1. amorphous InGaZnO4 cooled from the melt at 3 K/ps, O atom (bonded to 2 In and 1 Zn; 3.06 Å from the defect) at interstitial H (charge -1; as H on metal; nearest metals Zn at 1.8 Å, In at 2.0 Å, In at 2.4 Å, Ga at 2.7 Å and Ga at 2.7 Å): HSE06 on r2SCAN geometries (remark: such values missed their lab check; a learned potential made the glass; usually not the lowest form at this charge) quadrupole coupling C_Q of ¹⁷O 5.86 MHz